Simulation summary

With r²SCAN, we obtain for LaRh2Ga (Pmmn) (remark: metallic, and in good metals electrons carry most of the heat) a bulk over shear modulus of 3.48, a longitudinal sound speed of 3.92 km/s, a transverse sound speed of 1.79 km/s, a mean sound speed of 2.01 km/s, a Debye temperature of 223 K and a minimum lattice thermal conductivity of 0.58 W/(m K).
Calculations on Ti₃MnN (Cmcm, #63) with r²SCAN (remark: metallic, and in good metals electrons carry most of the heat) yield a bulk over shear modulus of 1.82, a longitudinal sound speed of 6.67 km/s, a transverse sound speed of 3.75 km/s, a mean sound speed of 4.17 km/s, a Debye temperature of 520 K and a minimum lattice thermal conductivity of 1.4 W/(m K).
With r²SCAN, we obtain for Sr2ScPd3Sb4 (P-4m2) (remark: metallic, and in good metals electrons carry most of the heat) a bulk over shear modulus of 3.41, a longitudinal sound speed of 3.86 km/s, a transverse sound speed of 1.77 km/s, a mean sound speed of 2.00 km/s, a Debye temperature of 205 K and a minimum lattice thermal conductivity of 0.49 W/(m K).
With r²SCAN, we obtain for La₂Zn₅Al₃ (Ibam, #72) (remark: metallic, and in good metals electrons carry most of the heat) a bulk over shear modulus of 1.55, a longitudinal sound speed of 5.01 km/s, a transverse sound speed of 2.95 km/s, a mean sound speed of 3.27 km/s, a Debye temperature of 360 K and a minimum lattice thermal conductivity of 0.83 W/(m K).
With r²SCAN+rVV10, we obtain for FeOTe (Pmma, #51) (remark: metallic, and in good metals electrons carry most of the heat) a bulk over shear modulus of 2.03, a longitudinal sound speed of 5.02 km/s, a transverse sound speed of 2.74 km/s, a mean sound speed of 3.06 km/s, a Debye temperature of 356 K and a minimum lattice thermal conductivity of 0.89 W/(m K).
With r²SCAN, we obtain for SrMg₃In₂ (C2/m, #12) (remark: metallic, and in good metals electrons carry most of the heat) a bulk over shear modulus of 1.87, a longitudinal sound speed of 4.00 km/s, a transverse sound speed of 2.24 km/s, a mean sound speed of 2.49 km/s, a Debye temperature of 245 K and a minimum lattice thermal conductivity of 0.52 W/(m K).
Calculations on C₁₄H₁₄N₄O₆ (P1̄, #2) with r²SCAN+rVV10 yield a bulk over shear modulus of 2.33, a longitudinal sound speed of 3.71 km/s, a transverse sound speed of 1.94 km/s, a mean sound speed of 2.17 km/s, a Debye temperature of 311 K and a minimum lattice thermal conductivity of 0.98 W/(m K).
With r²SCAN, we obtain for FePt12Al3 (P4/mmm) (remark: metallic, and in good metals electrons carry most of the heat) a bulk over shear modulus of 2.61, a longitudinal sound speed of 4.64 km/s, a transverse sound speed of 2.34 km/s, a mean sound speed of 2.62 km/s, a Debye temperature of 318 K and a minimum lattice thermal conductivity of 0.86 W/(m K).